Simulation summary

r2SCAN+U predicts that lithium iron chromium oxide (Li3Fe4CrO8) in C2/m has a conduction-band density-of-states effective mass of 3.6 mₑ, an effective DOS Nc (T = 300 K) of 1.7e+20 cm⁻³, a spacing of the two lowest conduction bands in the spin channel of the CBM of 0.12 eV, an exchange splitting between the conduction band minima of the two spin channels of 2.26 eV, a valence-band hole effective mass of 2.4 mₑ and a density of states effective mass of holes of 2.0 mₑ.
r²SCAN gives intermetallic HfRuPt2 in P4/mmm a λ at the reflectance dip of 580 nm and a reflectance at the local minimum of the reflection spectrum of 47 %.
r2SCAN+rVV10 shifted to the HSE06 gap predicts that Fr2BrCl in R-3m has a direct absorption onset at α = 1 μm⁻¹ of 5.29 eV, a calculated offset of the absorption onset above the band gap of 0.09 eV, a direct absorption onset at α = 10 μm⁻¹ of 6.15 eV, an α_direct at λ = 589 nm of 0.00 per μm and an ideal solar cell efficiency for a 0.5 μm thick absorber with direct absorption only of 0.0 %.
r2SCAN+rVV10 predicts that NiGeTe4 in P2/m has a CIELAB lightness L* of 76, a CIELAB a* (+ red, − green) of 3, a b* of 4 and a CIELAB chroma C* of 5.
r2SCAN+rVV10 gives SmSI in R-3m an effective hole mass parallel to the ab plane of 1.2 mₑ and a hole effective mass along [001] of 0.57 mₑ.
r2SCAN+rVV10 predicts that TlSb3F18 in P-3 has a nearest-neighbour bond length d(Sb–F) of 1.85 Å and a nearest-neighbour bond length d(Tl–F) of 2.22 Å.
r²SCAN predicts that barium rhodium palladium antimonide (BaRhPdSb2) in P4/nmm has a hyperbolic bandwidth of 0.15 eV and an avg. Im ε_inter for λ from 800 to 2500 nm of 25.
r²SCAN predicts that nickel copper germanide (Ni5CuGe3) in P63/mcm has an imaginary part of the interband dielectric function at 0.5 eV of 72, an imaginary part of the interband dielectric function at 0.75 eV of 30, an imaginary part of the interband dielectric function at 1 eV of 20, an imaginary part of the interband dielectric function at 1.25 eV of 20, an imaginary part of the interband dielectric function at 1.5 eV of 17 and an imaginary part of the interband dielectric function at 2 eV of 13.
r2SCAN + spin-orbit coupling predicts that Cs2Th(BO3)2 in R-3m has a hole-band spin splitting of 0.00 meV, a valence-band spin-splitting coefficient α of 0.00 eV Å, a CB spin splitting of 0.00 meV and a conduction band spin splitting parameter αc of 0.00 eV Å.
r2SCAN+rVV10 gives calcium indium selenide (CaIn2Se4) in I422 a me* in the ab plane of 0.67 mₑ and an electron effective mass along c of 0.17 mₑ.
r2SCAN shifted to the HSE06 gap gives lithium copper oxide (LiCuO) in I4/mmm a long-wavelength refractive index of 2.23, an electronic dielectric constant of 4.96, a refractive index n (λ = 589 nm) of 2.40, a static electronic birefringence of 0.076, a Δn(589 nm) of 0.123 and a direct absorption onset at α = 1 μm⁻¹ of 3.01 eV.
r²SCAN gives magnesium palladium indium germanide (Mg3PdIn3Ge2) in P-62m a Fermi-level DOS projected onto Pd 4d orbitals (per eV per Pd atom) of 0.047, a Fermi-level DOS projected onto In 5s orbitals (per eV per In atom) of 0.041, a Fermi-level DOS projected onto In 5p orbitals (per eV per In atom) of 0.15, a Fermi-level DOS projected onto Ge 4s orbitals (per eV per Ge atom) of 0.014 and a Fermi-level DOS projected onto Ge 4p orbitals (per eV per Ge atom) of 0.35.